Simulation summary

Within r²SCAN, AgIn intermetallic (R-3m) is found to have a crystallographic density D_x of 8.907 g/cm3, an avg. NN distance r_NN of 2.971 Å, a cell length a of 3.214 Å, a length of lattice vector c of 13.92 Å and a minimum distance from Ag to any other atom of 2.971 Å.

Cu3As (Pm-3m) was studied in HSE06, where its crystallographic density D_x equals 4.550 g/cm3, its avg. NN distance r_NN equals 2.297 Å, its cell length a equals 4.593 Å and its average of the 6 shortest interatomic distances from the As site equals 2.297 Å. In experiments on Cu3As (cubic, I-43d), the density is 8 g/cm³.

Within r²SCAN, the lead gold zinc phosphide Pb3Au2Zn2P4 (P-3m1) is found to have a crystallographic density D_x of 8.798 g/cm3, an avg. NN distance r_NN of 2.633 Å, a cell length a of 4.148 Å, a length of lattice vector c of 16.09 Å and an average of the 3 shortest interatomic distances from the Au site of 2.408 Å.

Ag2CuAlS4 (I-4) was studied in r²SCAN, where its crystallographic density D_x equals 4.401 g/cm3, its avg. NN distance r_NN equals 2.316 Å, its cell length a equals 5.562 Å, its length of lattice vector c equals 10.60 Å and its average of the 4 shortest interatomic distances from the S site equals 2.377 Å.